DFT results

At the MACE-MPA-0 (machine-learned potential) level, tetragonal ordered Sn0.625Ge0.375O (No. 99) (P4mm order with 17% unlike pairs) (remark: doubtful: it includes the strain energy of another functional's geometry) shows an energy relative to the P4mm ordering with 50% unlike pairs of -1.675 meV per atom.